DFT results

According to r²SCAN, RbPdTeO6 (space group P312) has a Pd 4d partial density of states at the Fermi level per eV per Pd atom of 0.64, a Te 5s partial density of states at the Fermi level per eV per Te atom of 0.004, a Te 5p partial density of states at the Fermi level per eV per Te atom of 0.016 and an O 2p partial density of states at the Fermi level per eV per O atom of 0.33.